First-principles data

Crystal; Space group; Method; Elastic shear modulus [GPa]; Modulus of elasticity [GPa]
SnBa2SbO6; P4/mmm; r²SCAN+rVV10; 91; 228
Ti2InB2; P-6m2; r2SCAN meta-GGA; 128; 301
Ga2HgCs4GeTe8; Cc; r2SCAN meta-GGA; 7; 18
LuLa3BaSi3O13; P63; r2SCAN meta-GGA; 58; 150
GaGe4As; P3m1; r2SCAN meta-GGA; 52; 125
GaInSiSe2; P3m1; r²SCAN+rVV10; 21; 51
BiY2Te2; P4/nmm; r²SCAN+rVV10; 33; 82
NbZr6ScN8; Fm-3m; DFT (PBEsol); 159; 399
BeFe2TiSi2; C2/m; r2SCAN meta-GGA; 66; 173
Sn3PbO8; Immm; r²SCAN+rVV10; 83; 218
I-copper tungsten selenide; -; r²SCAN+rVV10; 19; 48
W2K3O7; I4/mmm; r²SCAN+rVV10; 62; 159